Calculated properties

r2SCAN meta-GGA gives AlSiCN (space group P3m1, No. 156) a shear modulus of 157 GPa and a Young's modulus of 380 GPa.
r2SCAN meta-GGA gives Sc₂BiP (space group P6₃/mmc, No. 194) a shear modulus of 40 GPa and a Young's modulus of 103 GPa.
r2SCAN meta-GGA gives Cu₄Hg₈Ga₃RhS₁₆ (space group I4̄, No. 82) a shear modulus of 22 GPa and a Young's modulus of 59 GPa.
r2SCAN meta-GGA gives Mg₂NiIr₅B₂ (space group P4/mbm, No. 127) a shear modulus of 108 GPa and a Young's modulus of 282 GPa.